Simulation summary

Calculations on an H atom (neighbours Zn at 1.72 Å (which has 3 O), In at 1.91 Å (4 O); nearest O at 2.50 and 2.55 Å) at an O vacancy holding two H (charge 0; as two H on metals; the missing O was bonded to 3 In and 1 Zn; nearest metals In at 1.8 Å, Zn at 2.0 Å, In at 2.2 Å, In at 2.6 Å and Ga at 3.5 Å) in amorphous InGaZnO₄ with r²SCAN (remark: such values missed their lab check, which had only other elements; a learned potential made the glass; includes a lasting rearrangement of the glass; the sign means little, as η is near 1) yield a C_Q(²H) of -0.036 MHz and a ηQ of 0.95.